1. tetragonal LiAgBe2P2 [#99]: PET-OMat-S (machine-learned potential) mean atomic volume 13.7 Å³ per atom